Relaxed structures from a DFT study of these cases:
- bis(ethylcyclopentadienyl)ruthenium adsorbed on a full inhibitor layer of butyl(dimethylamino)dimethylsilane (bound by SiMe2(nBu)(NMe2) → SiC8H20N* + ½ H2; 1.9 per nm²) on bare Ru(0001)
- the reaction Ru(EtCp)2 → C14H17Ru* + H* (by C-H scission; Ru(EtCp)2 = bis(ethylcyclopentadienyl)ruthenium) at a full inhibitor layer of butyl(dimethylamino)dimethylsilane (bound by SiMe2(nBu)(NMe2) → SiC8H20N* + ½ H2; 1.9 per nm²) on bare Ru(0001)
- bis(ethylcyclopentadienyl)ruthenium adsorbed on a full inhibitor layer of butyl(dimethylamino)dimethylsilane (bound by SiMe2(nBu)(NMe2) → SiC8H20N* + ½ H2; 1.9 per nm²), less one molecule per cell, on bare Ru(0001)
- the reaction Ru(EtCp)2 → C14H17Ru* + H* (by C-H scission; Ru(EtCp)2 = bis(ethylcyclopentadienyl)ruthenium) at a full inhibitor layer of butyl(dimethylamino)dimethylsilane (bound by SiMe2(nBu)(NMe2) → SiC8H20N* + ½ H2; 1.9 per nm²), less one molecule per cell, on bare Ru(0001)

They can include metastable forms and reference structures, such as a clean host or a free molecule. Learned potentials proposed many of the starting structures, and made any amorphous part.

A slab (C30H58N2Ru101Si2), relaxed in r2SCAN+rVV10 with the first 50 atoms held:
193
Lattice="13.485 0 0 -6.7425 11.6784 0 0 0 27.5" pbc="T T F"
Ru 0 1.557 6
Ru 2.697 1.557 6
Ru 5.394 1.557 6
Ru 8.091 1.557 6
Ru 10.788 1.557 6
Ru -1.349 3.893 6
Ru 1.348 3.893 6
Ru 4.045 3.893 6
Ru 6.742 3.893 6
Ru 9.439 3.893 6
Ru -2.697 6.229 6
Ru 0 6.229 6
Ru 2.697 6.229 6
Ru 5.394 6.229 6
Ru 8.091 6.229 6
Ru -4.046 8.564 6
Ru -1.349 8.564 6
Ru 1.348 8.564 6
Ru 4.045 8.564 6
Ru 6.742 8.564 6
Ru -5.394 10.9 6
Ru -2.697 10.9 6
Ru 0 10.9 6
Ru 2.697 10.9 6
Ru 5.394 10.9 6
Ru 1.348 0.779 8.126
Ru 4.045 0.779 8.126
Ru 6.742 0.779 8.126
Ru 9.439 0.779 8.126
Ru 12.136 0.779 8.126
Ru 0 3.114 8.126
Ru 2.697 3.114 8.126
Ru 5.394 3.114 8.126
Ru 8.091 3.114 8.126
Ru 10.788 3.114 8.126
Ru -1.349 5.45 8.126
Ru 1.348 5.45 8.126
Ru 4.045 5.45 8.126
Ru 6.742 5.45 8.126
Ru 9.439 5.45 8.126
Ru -2.697 7.786 8.126
Ru 0 7.786 8.126
Ru 2.697 7.786 8.126
Ru 5.394 7.786 8.126
Ru 8.091 7.786 8.126
Ru -4.046 10.121 8.126
Ru -1.349 10.121 8.126
Ru 1.348 10.121 8.126
Ru 4.045 10.121 8.126
Ru 6.742 10.121 8.126
Ru 5.395 1.54 10.211
Ru 2.697 1.554 10.244
Ru 1.352 3.888 10.246
Ru 4.046 3.897 10.234
Ru 6.742 3.881 10.239
Ru 2.688 6.228 10.238
Ru 5.378 6.234 10.243
Ru 8.102 6.225 10.229
Ru -4.043 8.562 10.242
Ru 6.735 8.554 10.248
Ru -5.4 10.919 10.218
Ru 0.007 10.897 10.225
Ru 2.698 10.899 10.248
Ru -0.008 1.556 10.255
Ru 8.088 1.557 10.259
Ru 10.788 1.554 10.256
Ru -1.354 3.895 10.255
Ru 9.432 3.908 10.276
Ru -2.702 6.234 10.26
Ru 0 6.231 10.255
Ru -1.325 8.567 10.274
Ru 1.345 8.564 10.26
Ru 4.042 8.562 10.268
Ru -2.681 10.897 10.257
Ru 5.384 10.912 10.253
Ru 4.072 0.804 12.285
Ru 6.731 0.775 12.289
Ru 9.399 0.793 12.281
Ru 0.032 3.113 12.318
Ru 2.691 3.096 12.288
Ru 5.353 3.105 12.315
Ru 8.089 3.062 12.311
Ru 10.764 3.108 12.319
Ru -1.351 5.425 12.308
Ru 1.377 5.408 12.273
Ru 4.053 5.423 12.343
Ru 6.687 5.401 12.343
Ru -2.658 7.793 12.288
Ru 2.731 7.769 12.287
Ru 5.362 7.806 12.307
Ru 8.09 7.811 12.328
Ru 1.354 10.144 12.291
Ru 4.022 10.097 12.291
Ru 6.756 10.139 12.276
Ru -4.065 10.163 12.259
Ru 1.338 0.774 12.355
Ru 12.093 0.78 12.383
Ru 9.409 5.459 12.448
Ru 0.062 7.735 12.402
Ru -1.368 10.103 12.353
H -1.32 3.851 13.357
H 7.175 10.192 14.104
C -5.612 11.128 14.054
C 7.209 5.644 14.349
C 7.064 7.099 14.329
C -1.976 9.475 14.312
H -2.63 8.575 14.368
Ru 5.64 4.364 14.468
C 8.354 7.716 14.476
H -4.666 10.721 14.464
C 8.654 5.372 14.567
C 9.321 6.63 14.567
H 6.118 7.594 14.566
H 4.869 10.137 14.621
H 3.434 11.195 14.568
N 11.999 0.556 14.725
H 2.036 6.473 14.748
N 0.231 7.553 14.725
H 0.064 5.456 14.806
H -1.48 6.296 14.799
H 2.249 8.228 14.831
H 1.559 10.222 14.759
H -2.57 10.274 14.779
H -4.952 8.681 14.931
H 10.313 1.781 14.961
H 10.206 4.003 15.008
H -3.197 6.767 15.026
C 4.423 11.055 15.025
H 0.241 11.308 14.989
H 3.73 1.218 15.077
H 8.593 3.322 15.14
H 5.456 1 15.222
H 11.858 2.617 15.179
H 0.773 2.761 15.15
H 2.851 3.79 15.151
C -0.463 6.334 15.191
C 1.627 7.397 15.175
Si 0.193 0.362 15.373
C 11.322 1.693 15.375
C 9.194 4.214 15.356
Si -0.528 9.069 15.383
C 0.74 10.453 15.465
C 3.811 3.919 15.628
C 4.586 1.416 15.737
C 0.841 2.007 15.941
C 4.758 2.889 15.896
H 3.881 6.139 16.016
C 4.356 5.173 16.079
H 4.283 10.933 16.105
H 1.894 1.908 16.21
H -0.487 6.276 16.287
H 1.684 7.33 16.272
H 11.244 1.534 16.463
C 5.891 3.512 16.518
H 6.381 9.937 16.536
H 8.666 0.135 16.63
C 5.617 4.899 16.664
H 0.303 2.359 16.826
H 6.782 2.995 16.846
H 2.941 9.478 16.839
C 1.327 10.907 16.805
C 9.244 4.49 16.863
H -4.62 10.301 16.941
C 6.784 10.901 16.876
H -2.519 11.348 16.984
C 4.407 0.739 17.097
H 9.936 5.307 17.083
H 6.287 5.642 17.068
H -2.058 8.085 17.092
C -1.127 8.658 17.126
H 8.268 4.771 17.259
H 9.588 3.606 17.408
C 2.201 9.891 17.533
H 0.516 11.215 17.476
H 3.568 1.171 17.646
C -5.401 10.643 17.634
H 6.037 11.304 17.574
H 5.301 0.87 17.712
H -0.408 8.088 17.72
H -1.333 9.582 17.671
H 1.592 9.044 17.86
H -5.028 11.577 18.067
H 7.593 8.663 18.299
H 3.547 11.336 18.428
C 7.929 9.607 18.743
C 2.909 10.502 18.735
H -3.471 9.03 18.877
H 3.538 9.773 19.249
H 7.128 9.929 19.419
C -4.272 9.384 19.529
H 2.187 10.892 19.457
H -3.931 10.313 19.993
H -4.406 8.645 20.321

A slab (C16H40N2Ru100Si2), relaxed in r2SCAN+rVV10 with the first 50 atoms held:
160
Lattice="13.485 0 0 -6.7425 11.6784 0 0 0 27.5" pbc="T T F"
Ru 0 1.557 6
Ru 2.697 1.557 6
Ru 5.394 1.557 6
Ru 8.091 1.557 6
Ru 10.788 1.557 6
Ru -1.349 3.893 6
Ru 1.348 3.893 6
Ru 4.045 3.893 6
Ru 6.742 3.893 6
Ru 9.439 3.893 6
Ru -2.697 6.229 6
Ru 0 6.229 6
Ru 2.697 6.229 6
Ru 5.394 6.229 6
Ru 8.091 6.229 6
Ru -4.046 8.564 6
Ru -1.349 8.564 6
Ru 1.348 8.564 6
Ru 4.045 8.564 6
Ru 6.742 8.564 6
Ru -5.394 10.9 6
Ru -2.697 10.9 6
Ru 0 10.9 6
Ru 2.697 10.9 6
Ru 5.394 10.9 6
Ru 1.348 0.779 8.126
Ru 4.045 0.779 8.126
Ru 6.742 0.779 8.126
Ru 9.439 0.779 8.126
Ru 12.136 0.779 8.126
Ru 0 3.114 8.126
Ru 2.697 3.114 8.126
Ru 5.394 3.114 8.126
Ru 8.091 3.114 8.126
Ru 10.788 3.114 8.126
Ru -1.349 5.45 8.126
Ru 1.348 5.45 8.126
Ru 4.045 5.45 8.126
Ru 6.742 5.45 8.126
Ru 9.439 5.45 8.126
Ru -2.697 7.786 8.126
Ru 0 7.786 8.126
Ru 2.697 7.786 8.126
Ru 5.394 7.786 8.126
Ru 8.091 7.786 8.126
Ru -4.046 10.121 8.126
Ru -1.349 10.121 8.126
Ru 1.348 10.121 8.126
Ru 4.045 10.121 8.126
Ru 6.742 10.121 8.126
Ru 2.693 1.556 10.245
Ru 1.35 3.892 10.248
Ru 6.742 3.893 10.247
Ru 2.697 6.23 10.24
Ru -4.053 8.56 10.249
Ru -5.405 10.914 10.232
Ru 0.001 10.903 10.227
Ru -0.005 1.56 10.251
Ru 5.394 1.556 10.251
Ru 8.087 1.557 10.256
Ru 10.784 1.554 10.256
Ru -1.35 3.894 10.255
Ru 4.047 3.891 10.251
Ru 9.435 3.896 10.26
Ru -2.701 6.228 10.255
Ru 0.001 6.236 10.254
Ru 5.392 6.227 10.251
Ru 8.091 6.23 10.251
Ru -1.332 8.562 10.259
Ru 1.338 8.562 10.266
Ru 4.044 8.563 10.258
Ru 6.735 8.556 10.251
Ru -2.682 10.904 10.255
Ru 2.699 10.899 10.253
Ru 5.385 10.905 10.262
Ru 1.334 0.754 12.348
Ru 4.07 0.809 12.296
Ru 6.725 0.785 12.301
Ru 9.397 0.784 12.289
Ru 0.021 3.142 12.284
Ru 2.707 3.104 12.297
Ru 5.39 3.111 12.306
Ru 8.08 3.11 12.302
Ru 10.756 3.135 12.296
Ru -1.359 5.416 12.295
Ru 1.378 5.41 12.28
Ru 4.046 5.44 12.299
Ru 9.425 5.446 12.308
Ru 6.742 5.454 12.307
Ru 8.072 7.741 12.298
Ru -2.712 7.802 12.318
Ru 2.73 7.785 12.294
Ru 5.393 7.769 12.304
Ru -1.389 10.091 12.342
Ru 1.357 10.143 12.301
Ru 4.025 10.09 12.295
Ru 6.741 10.109 12.315
Ru -4.068 10.151 12.277
Ru 12.104 0.82 12.383
Ru 0.04 7.733 12.403
C -5.68 11.132 14.076
H -2.688 8.237 14.246
C -2.185 9.265 14.167
H 7.033 10.271 14.194
H -4.776 10.689 14.53
H -2.926 9.921 14.645
H 1.322 10.296 14.641
N 12.069 0.918 14.693
H -0.291 5.437 14.671
N 0.059 7.519 14.706
H 10.135 0.075 14.758
H 10.548 2.382 14.809
H -1.765 6.414 14.844
H 1.842 6.391 14.821
H -1.288 3.035 14.855
H 1.064 2.97 14.851
H 2.081 8.144 14.906
H 4.706 10.568 14.872
H -0.065 11.316 14.897
C -0.717 6.334 15.142
C 11.563 2.216 15.195
C 1.43 7.325 15.221
C 4.385 11.567 15.185
Si 0.279 0.623 15.296
Si -0.722 9.044 15.297
C 0.489 10.482 15.351
C 1.165 2.225 15.646
H 2.237 2.017 15.73
H -0.663 6.208 16.232
H 11.517 2.222 16.295
H 1.433 7.259 16.317
H 4.304 11.597 16.277
H 8.29 0.25 16.53
H 0.826 2.659 16.592
H 2.869 9.769 16.576
C 1.075 10.951 16.689
H 6.395 10.434 16.806
C -1.363 8.762 17.042
H -4.579 10.656 17.024
C 6.871 11.41 16.955
H -2.171 8.028 17.064
C 2.1 10.015 17.317
H -1.77 9.708 17.413
H 0.264 11.13 17.404
H 12.942 0.296 17.617
H 1.626 9.065 17.581
C -5.275 11.206 17.672
H -0.593 8.445 17.75
H 1.939 0.498 17.868
H 3.237 11.565 18.324
C 2.746 10.616 18.558
H 7.614 9.473 18.791
H 3.497 9.948 18.983
C -5.424 10.453 18.991
H -3.393 9.706 19.139
H 1.999 10.819 19.329
H -6.14 10.99 19.623
C -4.107 10.279 19.735
H -3.652 11.247 19.958
H -4.248 9.752 20.68
